Simulation summary

When an O atom (bonded to C and Al, and to Si of the surface) of intact adsorbed AlMe2(OiPr) on amorphous SiO2 with a surface Si-CH3 density of 4.1 nm⁻² (surface concentration Γ = 0.69 nm⁻²) is calculated with r²SCAN on r²SCAN+rVV10 geometries (remark: one small patch, and a learned potential made the glass), the atoms-in-molecules (AIM) charge on O in the ground state is -1.44 e, the q_Bader(O) with the core hole (hole charge included) is -0.84 e and the ΔN_Bader of the adsorbate (core-hole state minus ground state, overestimates charge transfer) is 0.16.

We ran r2SCAN on substitutional Ti on the La site in A-lanthanum oxide (q = +1) and found that its ⟨q_Bader⟩ over 4 O atoms at 1.8 Å from the defect centre is -1.29 e, its ⟨q_Bader⟩ over 3 La atoms at 3.4 Å from the defect centre is 2.09 e, its ⟨q_Bader⟩ over 3 O atoms at 3.5 Å from the defect centre is -1.41 e and its ⟨q_Bader⟩ over 5 La atoms at 4.0 Å from the defect centre is 2.11 e.

When substitutional Ge on the Al site in sapphire (alumina) (q = +1) is calculated with r2SCAN, the ⟨q_Bader⟩ over 3 O atoms at 1.8 Å from the defect centre is -1.54 e, the ⟨q_Bader⟩ over 3 O atoms at 2.0 Å from the defect centre is -1.57 e, the q_Bader(Al) for one atom 2.7 Å from the defect center is 2.52 e, the ⟨q_Bader⟩ over 3 Al atoms at 2.8 Å from the defect centre is 2.52 e, the ⟨q_Bader⟩ over 3 O atoms at 3.2 Å from the defect centre is -1.68 e and the ⟨q_Bader⟩ over 2 Al atoms at 3.3 Å from the defect centre is 2.52 e.

We ran r2SCAN on an O atom (bonded to 1 Ti at 1.82 Å and 1 Hf at 1.95 Å with an angle of 119°; 1.9 Å into the monoclinic HfO2(010) from the electrode's outer plane) in a stack of O-enriched TiN(001)/monoclinic HfO2(010)/TiN(001) heterostructure (O excess of 3.7 nm⁻²) (remark: one small model of the interface) and found that its oxygen net charge from Bader partitioning of the ground-state density is -1.20 e and its number of electrons gained by the core-ionized atom in bands within ~1 eV of EF is 0.00.

When an O atom (bonded to Mo; one of 2 alike) of intact adsorbed MoO2Cl2 on Si(100)-(2×1), with one NH2 and one H on each dimer, and every NH2 on the same side of the row (coverage 0.85 per nm²) is calculated with r²SCAN on r²SCAN+rVV10 geometries (remark: at best metastable, as a reacted form is lower; less sure, as electrons probably drifted into a level that the hole pulls down), the q_Bader(O) with the core hole (hole charge included) is -0.57 e and the ΔN_Bader of the adsorbate (core-hole state minus ground state, overestimates charge transfer) is 0.23.

When an O atom (in CO; bonded to C) of the adsorbed product of the step Ru(dmbd)(CO)3 → Ru(dmbd)(CO)2* + CO* (dmbd = 2,3-dimethylbutadiene) on bare Pt(111) (coverage 0.94 per nm²) is calculated with r²SCAN on r²SCAN+rVV10 geometries (remark: the program warned about the relaxation's electronic state; the product may have lower forms), the atoms-in-molecules (AIM) charge on O in the ground state is -1.09 e, the q_Bader(O) with the core hole (hole charge included) is -0.71 e and the ΔN_Bader of the adsorbate (core-hole state minus ground state, overestimates charge transfer) is 0.89.

We ran r²SCAN on r²SCAN+rVV10 geometries on an O atom (bonded to C and Hf; one of 2 alike) of intact adsorbed Hf(OMe)4 on bare Cu(111) (coverage 1.14 per nm²) and found that its atoms-in-molecules (AIM) charge on O in the ground state is -1.17 e and its range (max − min) of O 1s shifts over like atoms in the initial-state approximation is 0.33 eV.

We ran r²SCAN on r²SCAN+rVV10 geometries on a surface O atom (bonded to H and Hf; accepting 2 H bonds from O; 0.3 Å below the surface's top heavy atom; one of 3 alike) of hydroxylated monoclinic HfO2(-111), with 2.3 terminal OH, 2.3 bridging OH and 2.3 H2O per nm² and found that its atoms-in-molecules (AIM) charge on O in the ground state is -1.31 e and its q_Bader(O) with the core hole (hole charge included) is -0.80 e.

We ran r²SCAN on r²SCAN+rVV10 geometries on a surface O atom (bonded to H and Si, and to Hf of the adsorbate; donating an H bond to O; level with the adsorbate-free surface's top heavy atom; one of 3 alike) beside intact adsorbed HfF4 on 4H-SiC(0001) surface functionalized with one OH at each top-layer Si site (surface concentration Γ = 1.02 nm⁻²) (remark: an idealized termination) and found that its atoms-in-molecules (AIM) charge on O in the ground state is -1.47 e and its q_Bader(O) with the core hole (hole charge included) is -1.06 e.

We ran r²SCAN on r²SCAN+rVV10 geometries on an O atom (bonded to C, and to Si of the surface) of intact adsorbed butanal on amorphous Si3N4 with 4.3 NH2 and 4.3 NH per nm² (coverage 0.86 per nm²) (remark: one small patch, and a learned potential made the glass; the surface is metastable, as it has a lower form; at best metastable, as a reacted form is lower) and found that its atoms-in-molecules (AIM) charge on O in the ground state is -1.33 e, its q_Bader(O) with the core hole (hole charge included) is -0.77 e and its ΔN_Bader of the adsorbate (core-hole state minus ground state, overestimates charge transfer) is 0.29.

We ran r²SCAN on r²SCAN+rVV10 geometries on an O atom (bonded to C, and to Ti of the surface) of intact adsorbed HCOOH on pristine TiN(100) (surface concentration Γ = 0.86 nm⁻²) (remark: at best metastable, as a reacted form is lower) and found that its atoms-in-molecules (AIM) charge on O in the ground state is -1.24 e, its q_Bader(O) with the core hole (hole charge included) is -0.77 e and its ΔN_Bader of the adsorbate (core-hole state minus ground state, overestimates charge transfer) is 0.78.

We ran r2SCAN on substitutional Pt on the Sn site in tetragonal rutile tin dioxide (q = 0) and found that its ⟨q_Bader⟩ over 6 O atoms at 2.0 Å from the defect centre is -1.13 e, its ⟨q_Bader⟩ over 2 Sn atoms at 3.2 Å from the defect centre is 2.57 e, its ⟨q_Bader⟩ over 4 O atoms at 3.6 Å from the defect centre is -1.28 e and its ⟨q_Bader⟩ over 3 Sn atoms at 3.7 Å from the defect centre is 2.57 e.

When a surface O atom (bonded to 3 Zr, and to C of the adsorbate; 0.9 Å below the adsorbate-free surface's top heavy atom) beside intact adsorbed HCOOH on hydroxylated (-111) surface of monoclinic ZrO2 with 4.5 bridging OH groups per nm² (surface concentration Γ = 0.75 nm⁻²) is calculated with r²SCAN on r²SCAN+rVV10 geometries (remark: at best metastable, as a reacted form is lower; a bond of the surface opens), the atoms-in-molecules (AIM) charge on O in the ground state is -1.28 e and the q_Bader(O) with the core hole (hole charge included) is -0.77 e.

When an O atom (bonded to 2 H, and to Ru of the surface) of intact adsorbed H2O on clean Ru(0001) (surface concentration Γ = 0.99 nm⁻²) is calculated with r²SCAN on r²SCAN+rVV10 geometries, the atoms-in-molecules (AIM) charge on O in the ground state is -1.24 e, the q_Bader(O) with the core hole (hole charge included) is -1.30 e and the ΔN_Bader of the adsorbate (core-hole state minus ground state, overestimates charge transfer) is 0.54.

We ran r²SCAN on r²SCAN+rVV10 geometries on an O atom (bonded to C and Si, and to Ir of the surface) of intact adsorbed SiMe3(OMe) on Ir(111)-(2×2) with 0.25 ML of O in fcc sites (surface concentration Γ = 0.98 nm⁻²) (remark: a bond of the surface opens) and found that its atoms-in-molecules (AIM) charge on O in the ground state is -1.33 e, its q_Bader(O) with the core hole (hole charge included) is -0.81 e and its ΔN_Bader of the adsorbate (core-hole state minus ground state, overestimates charge transfer) is 0.32.

We ran r2SCAN on Y on Ga's site in InGaZnO4 (P2/m) (Ga and Zn ordered in rows, charge 0, atom: O with 1 Ga at 1.86 Å, 2 Zn at 1.95 to 2.29 Å and 1 Y at 2.14 Å, 2.1 Å from the defect) and found that its QTAIM atomic charge of O in the ground state is -1.33 e and its change in O Bader charge relative to the perfect crystal is -0.03 e.